First-principles data

| crystal | space group | system | functional | hole conductivity effective mass (directional harmonic mean) [m0] | energy relative to the unstrained structure [meV/atom] | axial stress under uniaxial loading (tensile positive) [GPa] |
|---|---|---|---|---|---|---|
| 1T-HfS2 | P-3m1 | -2% uniaxial strain along [0001] | vdW-DF-C09 | 0.534 | 1.355 | -1.096 |